First-principles data

At the DD-r²SCAN level, an As-for-Hf substitution (AsHf) in monoclinic hafnia in P2$_{1}$/c, no. 14 (net spin 1 μB at charge -4 and 0 μB at charge -5) (remark: it has rearranged away from the named sites; one charge is never the lowest (negative U); such values missed their lab check) shows an emission width at 0 K (electron capture at charge -4) of 0.44 eV. At the DD-r²SCAN level, a vanadium-for-Si substitution in α-quartz silica (net spin 0 μB at charge +1 and 1 μB at charge 0) (remark: such values missed their lab check) shows an emission width at 0 K (electron capture at charge +1) of 0.73 eV and an emission width at 0 K (hole capture at charge 0) of 0.70 eV. At the HISS level, N on Ga's site in wurtzite GaN in P63mc (net spin 0 μB at charge 0 and 1 μB at charge -1, in a metastable form at charge 0) (remark: such values missed their lab check) shows an emission width at 0 K (electron capture at charge 0) of 0.41 eV and an emission width at 0 K (hole capture at charge -1) of 0.50 eV. According to r2SCAN, Sn at a substitutional site paired with a vacancy (SnSi–VSi) in silicon (net spin 2 μB at charge 0 and 1 μB at charge -1) (remark: it has rearranged away from the named sites; the spin is unsure; such values missed their lab check) has an emission width at 0 K (electron capture at charge 0) of 0.07 eV and an emission width at 0 K (hole capture at charge -1) of 0.07 eV.